Simulation summary

Formula  Functional  Nearest Au neighbor distance in the transition-state geometry of the most favorable hop [angstrom]  Perpendicular height at the transition state for the most favourable hop, referenced to the clean surface's highest atom [angstrom]  Bader charge at the saddle point for the most favorable hop [e]  Unsigned Hirshfeld spin moment of the adatom in the transition state for the easiest hop [Bohr magnetons]
a single Cu adatom on Au(111) under 3% of biaxial tension  r2SCAN+rVV10  2.43  1.58  0.30  0.00